First-principles data

When NaAlBiH (P63mc) is calculated with PBEsol, the Debye temperature from elastic wave velocities is 215.4 K.
We ran PBEsol on orthorhombic HgCaBaF₆ (Imm2, #44) and found that its Debye temperature from elastic wave velocities is 230.8 K.
We ran PBEsol on orthorhombic Hg₃S₂Se (Immm, #71) and found that its Debye temperature from elastic wave velocities is 183.7 K.
When Sr2Pd3 (Immm) is calculated with r2SCAN, the Debye temperature from elastic wave velocities is 221.1 K.
When tetragonal WGeO₄ (I4₁md, #109) is calculated with PET-OMAD-S (machine-learned potential), the Debye temperature from elastic wave velocities is 496.2 K.
We ran PBEsol on trigonal ZrGeC₂ (P3m1, #156) and found that its Debye temperature from elastic wave velocities is 433.2 K.
Experiment gives InSe (hexagonal) a Debye temperature of 190 K. We ran r2SCAN on orthorhombic indium monoselenide (InSe) (Pnnm, #58) and found that its Debye temperature from elastic wave velocities is 190.4 K.
When RbSbCl3F (P1) is calculated with PBEsol, the Debye temperature from elastic wave velocities is 115.3 K.
We ran PBEsol on rhombohedral SnLa₂CaO₆ (R3, #146) and found that its Debye temperature from elastic wave velocities is 399.9 K.
We ran PBEsol on orthorhombic Sr₂OBr₂ (Ibam, #72) and found that its Debye temperature from elastic wave velocities is 183.6 K.
We ran PBEsol on trigonal Al₃BN₂P₂ (P3m1, #156) and found that its Debye temperature from elastic wave velocities is 706.3 K.
We ran PBEsol on orthorhombic Ag₂W₂NbTa₃ (Pmm2, #25) and found that its Debye temperature from elastic wave velocities is 270.9 K.
When tetragonal AuAg₂Zr (I4/mmm, #139) is calculated with PBEsol, the Debye temperature from elastic wave velocities is 246.0 K.
When GaAl4As5 (I-4m2) is calculated with GFN1-xTB (tight binding), the Debye temperature from elastic wave velocities is 309.4 K.
When orthorhombic ZnMg₄S₄Te (Imm2, #44) is calculated with PBEsol, the Debye temperature from elastic wave velocities is 282.4 K.
We ran PBEsol on orthorhombic AgK₃Cl₄ (Cmmm, #65) and found that its Debye temperature from elastic wave velocities is 188.2 K.